Calculated properties

r2SCAN gives a (010) slab of Sc2MnFeCGe2 in Cm (thickness t = 9.2 Å) (remark: doubtful) a WF of 4.03 eV. r2SCAN0 predicts that Ga4C3 in C2/m has a strong-absorption onset (α = 10 μm⁻¹) of 3.940 eV, a spectral reflectance at 589 nm of 24.72 %, a refractive index at a wavelength of 589 nm of 2.978, an imaginary part of the refractive index at 589 nm of 0.000, a refractive index at a wavelength of 193 nm of 2.949 and an imaginary part of the refractive index at 193 nm of 2.532. r2SCAN+rVV10 predicts that Re substituting for Ta in ZnTa2O6 in P42/mnm (1 in 8) has a net spin magnetisation per cell of 2 Bohr magnetons and a maximum local spin moment of 1.074 Bohr magnetons. HSE06 gives the neutral point defect V_Zr in Zr2MoB6 in P6/mmm (27-atom cell, chemical potentials of the pure elements) (remark: doubtful: it includes the strain energy of another functional's geometry) a ΔE_f of 4.16 eV. r2SCAN+rVV10 predicts that the neutral point defect V_Rb in RbLiCrO4 in P31c (42-atom cell, chemical potentials of the pure elements) (remark: doubtful: it includes the strain energy of another functional's geometry) has a ΔE_f of 6.15 eV. r2SCAN gives RuIrO4 in I4_1md an atomic volume of 10.5 A^3/atom. PBEsol predicts that Pb4Cd2Se5Te in P-3m1 has a C33 of 82.20 GPa, a C44 of 34.82 GPa, a Poisson's ratio ν_H in the Hill approximation of 0.300, a polycrystalline longitudinal sound velocity of 3.375 km/s, an isotropic aggregate V_S of 1.803 km/s and a θ_D from the mean sound velocity of 199.8 K. PBEsol gives a (100) slab of Co2NiCu in I-4m2 (thickness t = 7.0 Å) a DOS near E_F (about ±0.2 eV) of 1.203 states/eV per atom, a DOS spin polarization near E_F of -71.67 % and a maximum local spin moment of 1.861 Bohr magnetons. HSE03 predicts that a (010) slab of Fr2Na3I5 in C2/m (thickness t = 7.4 Å) has an electron affinity of 1.98 eV. optB88-vdW predicts that IrNi5 in Amm2 has a calculated band gap E_g of 0.00 eV. HISS+SOC gives a (010) slab of AgTeI in C2/m (thickness t = 8.4 Å) (remark: doubtful: a missing or small moment may come from starting with too little spin, or none) a calculated band gap E_g of 0.00 eV. optB88-vdW predicts that the neutral point defect Mo_Hf in HfMoSb4 in Cm (48-atom cell, chemical potentials of the pure elements) (remark: doubtful: it includes the strain energy of another functional's geometry) has a ΔE_f of 1.68 eV. HISS predicts that a (100) slab of SrRhCoSi2 in I-4m2 (thickness t = 6.0 Å) has a calculated band gap E_g of 0.00 eV. LDA gives the point defect Sn_In (site 6 of 7) in In7P4As2Sb in Imm2 (1 out of 14) (remark: doubtful: it includes the strain energy of another functional's geometry) an energy of substitution of 0.97 eV. SCAN+rVV10 gives a sheet of MnS2 in P-3m1 (2 layers) a maximum local spin moment of 3.121 Bohr magnetons. HSE06 gives Pb2CdSe3 in P-3m1 a calculated E_g (direct) of 1.016 eV. r2SCAN predicts that the neutral point defect V_Ir in Y2Ir3Rh in R-3m (24 atoms/cell) has an average nearest-neighbor outward relaxation at the defect site of 0.011 Å and a maximum host-atom displacement of 0.057 Å. PBEsol predicts that Pb4Cd3SeTe6 in C2/m has an E_form of -0.34 eV atom⁻¹. r2SCAN+rVV10 predicts that V3Co7 in C2/m has an E_form of -0.01 eV atom⁻¹. HSE06 predicts that the point defect I_Se (next to 2 Ca and 4 La) in CaLa3Se4 in Cmmm (1 out of 16) has a DOS near E_F (about ±0.4 eV) of 0.421 states/eV per atom. r2SCAN gives In6GaAs7 in Cm a unit-cell parameter a of 7.412 Å, a b of 4.279 Å and a length of lattice vector c of 24.57 Å. r2SCAN gives a (100) slab of Hf2CuIn in I4/mmm (thickness t = 8.8 Å) a DOS near E_F (about ±0.2 eV) of 0.811 states/eV per atom. HSE06@PBE predicts that Rb2SnI6 in P2_1/c has a calculated band gap E_g of 1.37 eV. PET-OMat-S (machine-learned potential) gives Nb2PdS4 in P-1 an atomic volume of 17.8 A^3/atom. HSE06+D3(BJ) gives the point defect Sc_Bi (6-fold site) in laitakarite (Bi4Se3) in R-3m (1 out of 16) an energy of substitution of -3.46 eV. PBEsol predicts that a (010) slab of NdH2O2Cl in P2_1/m (thickness t = 3.8 Å) has a maximum local spin moment of 2.876 Bohr magnetons. r2SCAN predicts that Fe substituting for Zr in ZrS in P4/nmm (1 in 16) has a unit-cell parameter a of 3.614 Å, a length of lattice vector c of 5.534 Å, a mean dopant–neighbour distance over the 6 closest atoms of 2.533 Å and an atomic volume change ΔΩ/Ω_0 of 0.394 %. HSE06 gives a (11-20) slab of ZrTiC2 in R-3m (thickness t = 8.0 Å) a calculated band gap E_g of 0.00 eV. HSE06 predicts that Ir4SnP11 in P1 (dopants far apart) has a calculated max. energy gap near E_F of 0.367 eV and a calculated E_LUMO − E_HOMO of 0.000 eV. HSE06 predicts that a sheet of Pb2HgO2Cl2 in C2/m (2 layers) has a calculated E_g (direct) of 3.531 eV. HSE12s predicts that a two-dimensional crystal of Pt2Se3Te in Pm (2 layers thick) (remark: doubtful: this k-mesh is coarse for a metal) has an electron affinity of 4.16 eV. PBEsol gives the (11-20) surface of Ta4Mo3 in R3m (9.1 Å film) an E_surf of 2.85 J/m².